DFT results

When InLiRbCsCl₆ (F4̄3m, no. 216) is calculated with LDA, the ΔH$_{f}$ is -2.1 eV per atom.
When tetragonal Pb$_{2}$ZrNbO$_{6}$ (P4/mmm) is calculated with r²SCAN, the ΔH$_{f}$ is -2.4 eV per atom.
When trigonal NbGeCSi (P3m1) is calculated with PBEsol, the ΔH$_{f}$ is 0.2 eV per atom.
When hollandite-type manganese dioxide (spins ferromagnetic) is calculated with revPBE (remark: doubtful: it includes the strain energy of another functional's geometry), the ΔH$_{f}$ is -1.6 eV per atom. Measurements on MnO2 (pyrolusite, P42/mnm) find a formation enthalpy of -520.9 kJ/mol (298 K).